Calculated properties

1. an isolated pair of neutral B and Mn atoms, lowest electronic state found, relative to the separate atoms: scalar-relativistic MP2 (remark: not checked against measurements) interaction energy at a separation of 0.1 Å 9057.5 eV, interaction energy at a separation of 0.125 Å 6341.3 eV, interaction energy at a separation of 0.15 Å 4653.2 eV, interaction energy at a separation of 0.2 Å 2703.5 eV, interaction energy at a separation of 0.25 Å 1673.5 eV, interaction energy at a separation of 0.3 Å 1092.4 eV
2. isolated neutral Cd–Ta atom pair, lowest electronic state found, relative to the separate atoms: scalar-relativistic ωB97M-V (remark: not checked against measurements) interaction energy at a separation of 0.9 Å 415.9 eV, interaction energy at a separation of 1 Å 258.1 eV
3. isolated neutral Li–Cd atom pair, lowest electronic state found, relative to the separate atoms: scalar-relativistic MP2 (remark: not checked against measurements) interaction energy at a separation of 1.4 Å 7.700 eV, interaction energy at a separation of 1.5 Å 5.644 eV, interaction energy at a separation of 1.6 Å 4.175 eV, interaction energy at a separation of 1.8 Å 2.331 eV, interaction energy at a separation of 2 Å 1.218 eV, interaction energy at a separation of 2.2 Å 0.601 eV
4. isolated neutral He–Br atom pair, lowest electronic state found, relative to the separate atoms: scalar-relativistic CCSD(T) (remark: not checked against measurements) interaction energy at a separation of 2.2 Å 0.261 eV, interaction energy at a separation of 2.4 Å 0.115 eV, interaction energy at a separation of 2.6 Å 0.045 eV, interaction energy at a separation of 2.8 Å 0.013 eV
5. isolated neutral Mo–Cd atom pair, lowest electronic state found, relative to the separate atoms: scalar-relativistic r2SCAN (remark: not checked against measurements) interaction energy at a separation of 1.4 Å 43.88 eV, interaction energy at a separation of 1.5 Å 30.25 eV, interaction energy at a separation of 1.6 Å 20.73 eV, interaction energy at a separation of 1.8 Å 9.851 eV, interaction energy at a separation of 2 Å 4.337 eV, interaction energy at a separation of 2.2 Å 1.665 eV
6. isolated neutral Li–Pd atom pair, lowest electronic state found, relative to the separate atoms: scalar-relativistic CCSD(T) (remark: not checked against measurements) interaction energy at a separation of 0.1 Å 9309.4 eV, interaction energy at a separation of 0.125 Å 6409.7 eV, interaction energy at a separation of 0.15 Å 4643.1 eV, interaction energy at a separation of 0.2 Å 2733.0 eV, interaction energy at a separation of 0.25 Å 1772.3 eV, interaction energy at a separation of 0.3 Å 1193.3 eV
7. an isolated pair of neutral Li and In atoms, lowest electronic state found, relative to the separate atoms: scalar-relativistic LDA (remark: not checked against measurements) interaction energy at a separation of 0.8 Å 77.35 eV, interaction energy at a separation of 0.9 Å 49.04 eV, interaction energy at a separation of 1 Å 31.70 eV, interaction energy at a separation of 1.1 Å 20.96 eV, interaction energy at a separation of 1.2 Å 14.13 eV, interaction energy at a separation of 1.3 Å 9.657 eV
8. an isolated pair of neutral Br and Kr atoms, lowest electronic state found, relative to the separate atoms: scalar-relativistic r2SCAN (remark: not checked against measurements) interaction energy at a separation of 0.3 Å 8097.2 eV, interaction energy at a separation of 0.35 Å 5472.2 eV, interaction energy at a separation of 0.4 Å 3807.0 eV, interaction energy at a separation of 0.45 Å 2719.8 eV, interaction energy at a separation of 0.5 Å 2013.9 eV, interaction energy at a separation of 0.6 Å 1122.6 eV
9. isolated neutral Sc–Xe atom pair, lowest electronic state found, relative to the separate atoms: scalar-relativistic Hartree-Fock (remark: not checked against measurements) interaction energy at a separation of 3.25 Å 0.505 eV, interaction energy at a separation of 3.5 Å 0.341 eV, interaction energy at a separation of 3.75 Å 0.229 eV
10. isolated neutral Na–Ga atom pair, lowest electronic state found, relative to the separate atoms: scalar-relativistic LDA (remark: not checked against measurements) interaction energy at a separation of 1.6 Å 5.109 eV, interaction energy at a separation of 1.8 Å 2.519 eV, interaction energy at a separation of 2 Å 0.926 eV, interaction energy at a separation of 2.2 Å 0.017 eV, interaction energy at a separation of 2.4 Å -0.459 eV, interaction energy at a separation of 2.6 Å -0.828 eV
11. isolated neutral Tc–Cs atom pair, lowest electronic state found, relative to the separate atoms: scalar-relativistic MP2 (remark: not checked against measurements) interaction energy at a separation of 2.4 Å 0.321 eV, interaction energy at a separation of 2.6 Å 0.145 eV
12. isolated neutral H–Cd atom pair, lowest electronic state found, relative to the separate atoms: scalar-relativistic r2SCAN (remark: not checked against measurements) interaction energy at a separation of 0.6 Å 61.58 eV, interaction energy at a separation of 0.7 Å 36.06 eV, interaction energy at a separation of 0.8 Å 21.79 eV, interaction energy at a separation of 0.9 Å 13.22 eV, interaction energy at a separation of 1 Å 7.852 eV, interaction energy at a separation of 1.1 Å 4.406 eV
13. an isolated pair of neutral Li and Zn atoms, lowest electronic state found, relative to the separate atoms: scalar-relativistic Hartree-Fock (remark: not checked against measurements) interaction energy at a separation of 0.7 Å 73.55 eV, interaction energy at a separation of 0.8 Å 45.75 eV, interaction energy at a separation of 0.9 Å 29.55 eV, interaction energy at a separation of 1 Å 20.03 eV, interaction energy at a separation of 1.1 Å 14.20 eV, interaction energy at a separation of 1.2 Å 10.42 eV
14. isolated neutral V–Cd atom pair, lowest electronic state found, relative to the separate atoms: scalar-relativistic MP2 (remark: not checked against measurements) interaction energy at a separation of 0.7 Å 576.6 eV, interaction energy at a separation of 0.8 Å 342.6 eV, interaction energy at a separation of 0.9 Å 213.8 eV, interaction energy at a separation of 1 Å 138.1 eV, interaction energy at a separation of 1.1 Å 91.16 eV, interaction energy at a separation of 1.2 Å 61.29 eV
15. an isolated pair of neutral C and Co atoms, lowest electronic state found, relative to the separate atoms: scalar-relativistic LDA (remark: not checked against measurements) interaction energy at a separation of 0.1 Å 11463.2 eV, interaction energy at a separation of 0.125 Å 7977.4 eV, interaction energy at a separation of 0.15 Å 5799.9 eV, interaction energy at a separation of 0.2 Å 3306.4 eV, interaction energy at a separation of 0.25 Å 2028.9 eV, interaction energy at a separation of 0.3 Å 1326.1 eV
16. an isolated pair of neutral Cs and La atoms, lowest electronic state found, relative to the separate atoms: scalar-relativistic PBE0 (remark: not checked against measurements) interaction energy at a separation of 0.35 Å 10875.8 eV, interaction energy at a separation of 0.4 Å 7493.6 eV, interaction energy at a separation of 0.45 Å 5348.7 eV, interaction energy at a separation of 0.5 Å 3819.9 eV, interaction energy at a separation of 0.6 Å 2090.2 eV, interaction energy at a separation of 0.7 Å 1273.8 eV
17. isolated neutral F–V atom pair, lowest electronic state found, relative to the separate atoms: scalar-relativistic ωB97M-V (remark: not checked against measurements) interaction energy at a separation of 1.5 Å -4.016 eV
18. isolated neutral Kr–Tc atom pair, lowest electronic state found, relative to the separate atoms: scalar-relativistic r2SCAN (remark: not checked against measurements; r2SCAN's free Tc atom has a configuration that isn't the lowest in CCSD(T)) interaction energy at a separation of 1.6 Å 16.14 eV, interaction energy at a separation of 1.8 Å 7.426 eV, interaction energy at a separation of 2 Å 3.686 eV, interaction energy at a separation of 2.2 Å 1.814 eV, interaction energy at a separation of 2.4 Å 0.851 eV, interaction energy at a separation of 2.6 Å 0.399 eV
19. isolated neutral He–Be atom pair, lowest electronic state found, relative to the separate atoms: scalar-relativistic ωB97M-V (remark: not checked against measurements) interaction energy at a separation of 0.6 Å 24.88 eV, interaction energy at a separation of 0.7 Å 15.17 eV, interaction energy at a separation of 0.8 Å 9.623 eV, interaction energy at a separation of 0.9 Å 6.415 eV, interaction energy at a separation of 1 Å 4.528 eV, interaction energy at a separation of 1.1 Å 3.383 eV
20. an isolated pair of neutral H and Mn atoms, lowest electronic state found, relative to the separate atoms: scalar-relativistic CCSD(T) (remark: not checked against measurements) interaction energy at a separation of 0.05 Å 5047.7 eV, interaction energy at a separation of 0.07 Å 3203.9 eV, interaction energy at a separation of 0.1 Å 1902.8 eV, interaction energy at a separation of 0.125 Å 1346.3 eV, interaction energy at a separation of 0.15 Å 1002.8 eV, interaction energy at a separation of 0.2 Å 608.9 eV
21. isolated neutral H–Xe atom pair, lowest electronic state found, relative to the separate atoms: scalar-relativistic PBE0 (remark: not checked against measurements) interaction energy at a separation of 2 Å 0.592 eV, interaction energy at a separation of 2.2 Å 0.342 eV, interaction energy at a separation of 2.4 Å 0.199 eV, interaction energy at a separation of 2.6 Å 0.115 eV, interaction energy at a separation of 2.8 Å 0.065 eV
22. an isolated pair of neutral S and Cr atoms, lowest electronic state found, relative to the separate atoms: scalar-relativistic LDA (remark: not checked against measurements) interaction energy at a separation of 1.1 Å 37.72 eV, interaction energy at a separation of 1.2 Å 22.88 eV, interaction energy at a separation of 1.3 Å 12.74 eV, interaction energy at a separation of 1.4 Å 6.126 eV, interaction energy at a separation of 1.5 Å 1.836 eV, interaction energy at a separation of 1.6 Å -0.853 eV
23. isolated neutral Sr–Pt atom pair, lowest electronic state found, relative to the separate atoms: scalar-relativistic PBE0 (remark: not checked against measurements) interaction energy at a separation of 0.35 Å 10034.4 eV, interaction energy at a separation of 0.4 Å 6912.2 eV, interaction energy at a separation of 0.45 Å 4858.5 eV, interaction energy at a separation of 0.5 Å 3443.0 eV, interaction energy at a separation of 0.6 Å 1840.7 eV, interaction energy at a separation of 0.7 Å 1065.3 eV
24. isolated neutral Ti–Mo atom pair, lowest electronic state found, relative to the separate atoms: scalar-relativistic ωB97M-V (remark: not checked against measurements) interaction energy at a separation of 1.2 Å 34.68 eV, interaction energy at a separation of 1.3 Å 19.02 eV, interaction energy at a separation of 1.4 Å 9.557 eV, interaction energy at a separation of 1.5 Å 4.192 eV, interaction energy at a separation of 1.6 Å 1.358 eV, interaction energy at a separation of 1.8 Å -0.889 eV